Simulation summary

Crystal; Symmetry; System; Functional; Computed band gap [eV]; experimental value
AuIn2Sn2; Aea2; biaxially strained by +3% in the (001) plane; DFT-PBEsol; 0.00; -
Rb2N2O3Se2S; Pm; +1.6% biaxial strain in the (001) plane; HSE06@PBE; 2.02; -
tetragonal cesium lead iodide; -; biaxially strained by -4.5% in the (001) plane; B3LYP; 2.03; -
silicon carbide; R-3m; -; DFT-PBEsol; 0.26; SiC (phase not stated): band gap 2.3 eV (298 K, one of two polymorphs)
orthorhombic palladium monosilicide; -; biaxially strained by +1.6% in the (010) plane; DFT-r2SCAN; 0.00; unstrained PdSi (B31, Pnma): band gap 0 eV (a metal, no gap)
zirconium trichloride; P63/mcm; biaxially strained by +1.6% in the (0001) plane; DFT (LDA); 0.00; -
cubic barium stannate; -; -; GW (G0W0 from PBE); 1.50; band gap 3.0 eV (perovskite, approximate)
InGa3S4; P3m1; -; PBE+D3(BJ); 1.21; -
Sn4STe7; P3m1; at the lattice parameters of Mo4STe7; SCAN; 0.00; -
C5HfN8; I-4; -; DFT-PBEsol; 1.07; -
layered hexagonal scandium nitride; -; -; DFT (LDA); 0.30; ScN (Fm-3m): band gap 0.9 eV
Ti2AlN3; P63mc; at the lattice parameters of In2AlN3; DFT-PBEsol; 0.00; -